Calculated properties

formula	symmetry	system	method	remark	result	expt.
tetragonal TiRu5Al4	P4/mmm, tetragonal	-	r²SCAN	-	DOS within ~0.2 eV of E_F 0.713 states/eV per atom	-
orthorhombic BiAsSe	Pnma, orthorhombic	-	HSE	doubtful: it includes the strain energy of another functional's geometry	formation energy per atom -0.16 eV per atom	-
FeSi	F-43m	-	GGA-PBEsol	-	magnetic moment 0.48 μB/atom	FeSi (phase not stated): saturation moment per atom = 0.1 μB (5 K, disordered alloy, per Fe atom, magnetisation measurements)
K5AgAs2	R-3m	-	r²SCAN	-	lowest optical phonon frequency at Γ (imaginary shown as negative) 49.47 cm-1	-
tetragonal NaNi2BiF8	I422, tetragonal	-	PBE+U	-	maximum spin magnetic moment on a single atom 1.840 μB	-
tetragonal CSe2 (carbon diselenide)	P42/mnm, tetragonal	-	HLE17	doubtful	harmonic average of the effective mass of holes over crystal directions 2.408 m_e	-
rhombohedral Hg2Be3SSe4	R3m, rhombohedral	-	PET-MAD-S 1.6 (machine-learned potential)	-	Hill-averaged shear modulus G_H 24.91 GPa; Hill Young's modulus E_H 65.78 GPa; elastic constant C11 92.94 GPa; elastic constant C12 36.86 GPa; elastic constant C13 37.97 GPa; elastic constant C33 150.2 GPa	-
orthorhombic CaMn2C2	Fddd, orthorhombic	spin-restricted	optB88-vdW	-	DOS within ~0.2 eV of E_F 1.106 states/eV per atom	-